Simulation summary

Formula; Space group; System; Functional; Remark; Result
single Al adatom on a pseudomorphic monolayer Al film on Ru(0001); -; -; r2SCAN+rVV10; the added element's arrangement is assumed; "distance to the nearest Al atom (at the easiest hop's saddle) 2.78 Å; height above the clean surface's outermost atom (at the easiest hop's saddle) 2.33 Å; magnitude of its Hirshfeld spin moment (at the easiest hop's saddle) 0.00 μB"
gaseous PO2H; -; name: hydridodioxophosphorus; ωB97X-D3(BJ); -; "Hirshfeld charge on the P atom 0.59 e; Hirshfeld charge on each O atom -0.33 e; Hirshfeld charge on the H atom 0.06 e"
MoOCl₂/Mo(321) adsorption system; -; -; rev-vdW-DF2; "this method missed its lab check; some starts fell apart, so it may be short-lived"; "adsorption energy (negative if bound) -6.32 eV; formation energy (against Mo(s), HCl(g), H2O(g) and H2(g)) -5.24 eV"
Au; Fm-3m; -; PBEsol on rescaled r2SCAN geometries; not checked against measurements; bulk ballistic conductance per area at 300 K (along [100]) 0.883 ×10¹⁵ S/m²
monoclinic hafnium oxide; -; point defect As_O, on O bonded to 4 Hf at 2.20 Å on average, magnetization 0 μB per cell at charge +3 and 1 μB per cell at charge +2, not the lowest-energy form at charge +2; HSE06; "it has rearranged away from the named sites; one charge is never the lowest (negative U)"; "mass-weighted displacement ΔQ between the charge states (+3/+2) 4.23 amu^½ Å; largest displacement of an atom between the charge states (+3/+2) 0.37 Å"
amorphous mixed oxide of indium, gallium and zinc in the atomic proportions 10:1:1; -; "O atom (bonded to 2 In and 1 Zn; 3.39 Å from the defect) at an O vacancy (charge 0; the missing O was bonded to 2 In and 1 Ga; nearest metals In at 1.7 Å, In at 1.8 Å, Ga at 2.2 Å, In at 3.6 Å and Zn at 3.8 Å)"; r2SCAN; "such values missed their lab check; a learned potential made the glass; it may ionize in a larger cell"; "quadrupole coupling C_Q of ¹⁷O 5.46 MHz; field-gradient asymmetry η 0.51"
bare β-Si3N4(0001); -; "surface Si atom (bonded to 3 N, and to C of the adsorbate; 0.2 Å below the adsorbate-free surface's top heavy atom; one of 2 alike) beside reacted AlMe2Cl (split into Al (on N), 2 × CH3 (on Si) and Cl (on Si)), coverage 0.67 per nm²"; HSE06 ΔSCF on r2SCAN+rVV10 geometries; "its lab check passed, but had no case like this; the surface is metastable, as it has a lower form; other products may be lower"; "core-level Si 2p3/2 binding energy (from the vacuum level of the adsorbate-free surface, calibrated to one measured line) 106.97 eV; core-level Si 2p3/2 binding-energy shift (relative to the substrate's own line) 0.16 eV"
gaseous CO2; -; name: carbon dioxide; r2SCAN-D4//ωB97X-D3(BJ); this method's mean absolute error is over its lab check's limit; vertical ionization energy 13.67 eV
SiF₂CH₃ adsorbed on NiSi(111) exposing both Ni and Si atoms; -; -; rev-vdW-DF2; -; "net Bader charge on the adsorbate -0.04 e; work function change on adsorption (one adsorbate per 1.16 nm²) 0.12 eV; highest harmonic wavenumber of the adsorbate 3022 cm-1"
amorphous mixed oxide of indium, gallium and zinc in the atomic proportions 1:2:1; -; "Ga atom (neighbours O at 1.86, 1.90 and 1.98 Å; H at 1.55 Å; nearest metal Zn at 2.86 Å; 1.55 Å from the defect) at an O vacancy holding one H (charge -1; as H on metal; the missing O was bonded to 3 Ga; nearest metals In at 1.6 Å, Zn at 1.7 Å, In at 2.6 Å, Ga at 2.7 Å and Zn at 3.9 Å)"; HSE06 ΔSCF on r2SCAN geometries; "not checked against measurements; a learned potential made the glass; metals trap two of the electrons, and in HSE06 such forms are almost never as stable as charge +1; without the cell's charged background, about 0.2 eV higher per unit of positive charge"; core-level Ga 2p binding-energy shift (relative to its element's mean in the defect-free film) -0.18 eV
F-for-O substitution in amorphous Ga-Zn oxide with 2 Ga to every 1 Zn; -; site: O, original coordination: 2 Ga (1.80, 1.84 Å) + 1 Zn (2.13 Å), Fermi level: CBM, reference states: ½F₂ and ½O₂; DD-PBE0; "a learned potential made the glass; not checked against measurements; one site in one model; the ion has left its site, so it's more like an interstitial near a neutral vacancy"; formation energy (charge -1) -0.70 eV
short-circuited Mo(110)/wurtzite AlN(0001)/Mo(110) capacitor; -; 6 cation monolayers, single-domain state, abrupt contacts to body-centred cubic Mo strained onto the film; TASK on r2SCAN+rVV10 geometries; "not checked against measurements; the film is so thin that its interfaces distort its middle"; out-of-plane electric field in the film (negative if it opposes the polarization) 5.4 MV/cm